Calculated properties

La2NiGaSi2 [Imm2], compare: mixture / LDA against the same mixture relaxed again / LDA decomposition energy (compound minus competing-phase mixture): 39 meV per atom